Formula & System & Functional & Remark & Quadrupole coupling C_Q of ¹⁷O [MHz] & Field-gradient asymmetry η \\
\hline
low-density amorphous InGaZnO$_{4}$ (5.24 g/cm³) & O atom (neighbours Ga at 1.84 Å (which has 4 O), Ga at 1.88 Å (3 O), In at 2.07 Å (5 O); 2.97 Å from the defect) at an O vacancy (charge 0; the missing O was bonded to 1 In, 1 Ga and 1 Zn; nearest metals Ga at 1.5 Å, Zn at 1.7 Å, In at 2.3 Å, Zn at 3.0 Å and Zn at 3.2 Å) & r²SCAN & such values missed their lab check; a learned potential made the glass; the structure isn't a minimum in HSE06 & 5.29 & 0.34 \\